First-principles data

PBE run on SnAuY [No. 216], at the lattice parameters of ScAuSn finished: avg. NN distance rNN = 2.820 Å, average distance from the Y site to its 4 nearest neighbors = 2.820 Å